DFT results

Q: What does r2SCAN+rVV10 give for C13H13Cl3N2OPt in P-1?
A: The cohesive energy per atom with spin-orbit coupling (SOC) is 4.81 eV/atom.

Task: estimate the r²SCAN result for Mg3HfTi2N6 in C2/m.
Answer: cohesive energy per atom with spin-orbit coupling (SOC) 5.68 eV/atom

Q: What does r²SCAN give for alpha-Na2IrO3?
A: The cohesive energy per atom with spin-orbit coupling (SOC) is 4.24 eV/atom.

Q: What does r²SCAN give for MgHfO3 in Cmcm?
A: The cohesive energy per atom with spin-orbit coupling (SOC) is 6.52 eV/atom.

Q: What does r2SCAN+rVV10 give for Rb3La3HfS8 in R-3m?
A: The cohesive energy per atom with spin-orbit coupling (SOC) is 5.15 eV/atom.

Q: What does r2SCAN+rVV10 give for Zr6OsCl15 in Im-3m?
A: The cohesive energy per atom with spin-orbit coupling (SOC) is 4.85 eV/atom.

Q: What does r²SCAN give for CaWON2 in Pmc21?
A: The cohesive energy per atom with spin-orbit coupling (SOC) is 5.98 eV/atom.

Task: estimate the r²SCAN result for RbTaWO6 in Ima2.
Answer: cohesive energy per atom with spin-orbit coupling (SOC) 6.35 eV/atom

Q: What does r²SCAN give for Na2ZnPtO4 in P2/m?
A: The cohesive energy per atom with spin-orbit coupling (SOC) is 3.92 eV/atom.

Task: estimate the r²SCAN result for HfRuIrAl in F-43m.
Answer: cohesive energy per atom with spin-orbit coupling (SOC) 6.57 eV/atom

Q: What does r2SCAN+rVV10 give for PtO2(O2) in C2/m?
A: The cohesive energy per atom with spin-orbit coupling (SOC) is 3.79 eV/atom.

Task: estimate the r²SCAN result for K2HfTiO5 in Cmc21.
Answer: cohesive energy per atom with spin-orbit coupling (SOC) 5.93 eV/atom

Q: What does r2SCAN+rVV10 give for PtP2S6 in R3?
A: The cohesive energy per atom with spin-orbit coupling (SOC) is 3.74 eV/atom.

Task: estimate the r²SCAN result for ZnHfF6 in R-3.
Answer: cohesive energy per atom with spin-orbit coupling (SOC) 5.10 eV/atom

Q: What does r²SCAN give for Ca2NiPt4Si3 in P-4m2?
A: The cohesive energy per atom with spin-orbit coupling (SOC) is 5.22 eV/atom.

Task: estimate the r²SCAN result for Hf2V2O8(SO4) in Cc.
Answer: cohesive energy per atom with spin-orbit coupling (SOC) 6.15 eV/atom

Task: estimate the r2SCAN+rVV10 result for PtS2Cl6 in P-1.
Answer: cohesive energy per atom with spin-orbit coupling (SOC) 2.60 eV/atom

Q: What does r²SCAN give for CaHfV2O8 in I-4m2?
A: The cohesive energy per atom with spin-orbit coupling (SOC) is 6.41 eV/atom.

Task: estimate the r2SCAN+rVV10 result for C18H36Cl4N8O6Pt in P-1.
Answer: cohesive energy per atom with spin-orbit coupling (SOC) 4.22 eV/atom

Q: What does r2SCAN+rVV10 give for K2PtCl6 in I4/m?
A: The cohesive energy per atom with spin-orbit coupling (SOC) is 3.20 eV/atom.

Q: What does r2SCAN+rVV10 give for NiPt3O8 in R-3m?
A: The cohesive energy per atom with spin-orbit coupling (SOC) is 4.37 eV/atom.

Q: What does r²SCAN give for K3Ta3Si2O13 in P-62m?
A: The cohesive energy per atom with spin-orbit coupling (SOC) is 6.37 eV/atom.

Task: estimate the r²SCAN result for K2Os(NO)(NO2)2Cl3 in P21/m.
Answer: cohesive energy per atom with spin-orbit coupling (SOC) 3.94 eV/atom

Q: What does r2SCAN+rVV10 give for KOsCl6 in C2/c?
A: The cohesive energy per atom with spin-orbit coupling (SOC) is 3.24 eV/atom.